{"formula": "a-InGaZnO4 at a low density of 4.75 g/cm³", "case": "In atom (bonded to 5 O; 3.87 Å from the defect) at interstitial H (charge +1; as a hydroxyl; nearest metals Zn at 2.4 Å, Ga at 2.5 Å, Zn at 2.7 Å, Zn at 3.3 Å and Zn at 3.3 Å)", "xc": "HSE06 on r2SCAN geometries", "remark": "such values missed their lab check, which had only other elements; a learned potential made the glass; includes a lasting rearrangement of the glass", "quadrupole coupling C_Q of ¹¹⁵In [MHz]": -211}